{"compound": "clean Cu(111)", "system": "reaction [C6H5N]H* + Al(iBu)3 → [C6H5N]Al(iBu)2* + isobutane (Al(iBu)3 = triisobutylaluminium) at a full inhibitor layer of aniline (bound by aniline → C6H6N* + ½ H2; 5.4 per nm²), less one molecule per cell,, surface cell area 1.48 nm², p = 10 Pa", "method": "transition-state theory on optB88-vdW//r2SCAN+rVV10", "remark": "not checked against measurements; a lower path may exist; from a constrained structure, not a true saddle; with estimated vibrations", "log10(k/s⁻¹) from the adsorbed state at 250 °C": -20.1}
{"compound": "bare Mo(110)", "system": "reaction [C8H18O3P]* + MoO2Cl2 → Cl* + [C8H18O3P]MoO2Cl* at a full inhibitor layer of octylphosphonic acid (bound by OctPO3H2 → PC8H18O3* + ½ H2; 5.9 per nm²), 1.54 nm² cell, gas at 10 Pa", "method": "transition-state theory on optB88-vdW//r2SCAN+rVV10", "remark": "not checked against measurements; a structure isn't fully relaxed; from a constrained structure, not a true saddle; its electronic state is in doubt; with estimated vibrations", "log10(k/s⁻¹) from the adsorbed state at 400 °C": -26.2}
{"compound": "hydroxylated monoclinic HfO2(-111), with 2.3 terminal OH and 2.3 bridging OH per nm²", "system": "reaction MoF6 → MoF5* + F*, 1.31 nm² cell, gas at 10 Pa", "method": "transition-state theory on HSE06-D3(BJ)//r2SCAN+rVV10", "remark": "r2SCAN+rVV10 missed its lab check on sticking probabilities; a higher saddle may lie on the way; an unconfirmed saddle; from a constrained structure, not a true saddle; includes a rearrangement of the surface; other bonds change too; the adsorbed and transition states count from slightly different forms of the surface; the adsorbed molecule has a nearly broken bond", "log10(k/s⁻¹) from the adsorbed state at 250 °C": 4.4}
{"compound": "OH-terminated amorphous SiO2 (4.1 OH nm⁻²)", "system": "reaction [C4H12NSi]* + RuCpEt(CO)2 → [C4H12NSi]Ru(C5H5)Et(CO)* + CO (RuCpEt(CO)2 = dicarbonyl(cyclopentadienyl)(ethyl)ruthenium) at a full inhibitor layer of bis(dimethylamino)dimethylsilane (bound by SiMe2(NMe2)2 + H* → SiC4H12N* + C2H7N; 2.1 per nm²), surface cell area 1.45 nm², p = 10 Pa", "method": "transition-state theory on rev-vdW-DF2//r2SCAN+rVV10", "remark": "not checked against measurements; from a constrained structure, not a true saddle; one patch of a glass that a learned potential made; the slab has a lower form; with estimated vibrations", "log10(k/s⁻¹) from the adsorbed state at 250 °C": -11.1}
{"compound": "Ge(100)-2×1:H, with a single H on every dimer atom", "system": "reaction Ge-H* + MoF6 → Ge-MoF5* + HF, surface cell area 1.28 nm², p = 10 Pa", "method": "transition-state theory on HSE06-D3(BJ)//r2SCAN+rVV10", "remark": "r2SCAN+rVV10 missed its lab check on sticking probabilities; an electron probably moves on adsorption; its electronic state is in doubt; the path was followed in a higher electronic state; with estimated vibrations", "log10(k/s⁻¹) from the adsorbed state at 250 °C": -3.3}
{"compound": "(2×1)-O/W(110) with 1/2 ML of O at 3-fold sites", "system": "reaction MoCl5 → MoCl4* + Cl* at a full inhibitor layer of butanethiol (bound by BuSH → C4H9S* + ½ H2; 5.3 per nm²), less one molecule per cell,, surface cell area 1.70 nm², p = 10 Pa", "method": "transition-state theory on optB88-vdW//r2SCAN+rVV10", "remark": "not checked against measurements; an unconfirmed saddle; each molecule is taken to wait as the bound ion; the adsorbed precursor is ionized, so this holds only at about one per cell; the reference layer relaxed to a lower form; with estimated vibrations", "log10(k/s⁻¹) from the adsorbed state at 400 °C": 6.2}
{"compound": "clean Ru(0001)", "system": "reaction RuO4 → RuO4* (between the inhibitors) at a full inhibitor layer of 1-octanethiol (bound by OctSH → C8H17S* + ½ H2; 5.7 per nm²), surface cell area 1.57 nm², p = 10 Pa", "method": "transition-state theory on optB88-vdW//r2SCAN+rVV10", "remark": "not checked against measurements; from a constrained structure, not a true saddle; the adsorbed precursor is ionized, so this holds only at about one per cell; the inhibitors move aside, over an unknown barrier; the top may be a constrained point on the way into the layer; with estimated vibrations", "log10(k/s⁻¹) from the adsorbed state at 250 °C": 2.9}
{"compound": "distorted bare cubic TaN(100) surface", "system": "reaction RuCpEt(CO)2 → C9H9O2Ru* + H* (by C-H scission, on the surface's metal atoms; RuCpEt(CO)2 = dicarbonyl(cyclopentadienyl)(ethyl)ruthenium), surface cell area 1.54 nm², p = 10 Pa", "method": "transition-state theory on rev-vdW-DF2//r2SCAN+rVV10", "remark": "this method missed its lab check on sticking probabilities; a structure isn't fully relaxed; its electronic state is in doubt; the ideal slab's distortion is peculiar to this cell; with estimated vibrations", "log10(k/s⁻¹) from the adsorbed state at 250 °C": 0.7}
{"compound": "OH-terminated amorphous Al2O3 (7.2 OH nm⁻²)", "system": "reaction O-H* + MoCl5 → O-MoCl4* + HCl at a full inhibitor layer of benzoic acid (bound by PhCOOH + OH* → C7H5O2* + H2O; 4.5 per nm²), surface cell area 1.11 nm², p = 10 Pa", "method": "transition-state theory on rev-vdW-DF2//r2SCAN+rVV10", "remark": "not checked against measurements; from a constrained structure, not a true saddle; one patch of a glass that a learned potential made; the slab has a lower form; with estimated vibrations", "log10(k/s⁻¹) from the adsorbed state at 400 °C": -25.6}
{"compound": "bare NiAl(110)", "system": "reaction Ru(EtCp)2 → Ru(EtCp)* + EtCp* (Ru(EtCp)2 = bis(ethylcyclopentadienyl)ruthenium), 0.92 nm² cell, gas at 10 Pa", "method": "transition-state theory on optB88-vdW//r2SCAN+rVV10", "remark": "r2SCAN+rVV10 missed its lab check on sticking probabilities; a lower path may exist; crowded by its periodic images; with estimated vibrations", "log10(k/s⁻¹) from the adsorbed state at 250 °C": -4.9}
{"compound": "bare Co(0001)", "system": "reaction MoCl5 → MoCl4* + Cl* at a full inhibitor layer of butanethiol (bound by BuSH → C4H9S* + ½ H2; 6.1 per nm²), 1.47 nm² cell, gas at 10 Pa", "method": "transition-state theory on rev-vdW-DF2//r2SCAN+rVV10", "remark": "not checked against measurements; a surface atom is drawn up, over an unknown barrier; from a constrained structure, not a true saddle; the adsorbed precursor is ionized, so this holds only at about one per cell; with estimated vibrations", "log10(k/s⁻¹) from the adsorbed state at 400 °C": -13.3}
{"compound": "TiN(111), with a full layer of O in the places of the next N, and H on one O in three, carrying the product of Ru(chd)(CO)3 → Ru(chd)(CO)2* + CO", "system": "reaction Ru(chd)(CO)2* + H2 → Ru(chd)(CO)(H2)* + CO, surface cell area 0.93 nm², p = 10 Pa", "method": "transition-state theory on rev-vdW-DF2//r2SCAN+rVV10", "remark": "not checked against measurements; the ligand could probably leave far faster unaided; the saddle may be that of another motion; with estimated vibrations", "log10(k/s⁻¹) from the adsorbed state at 250 °C": -6.3}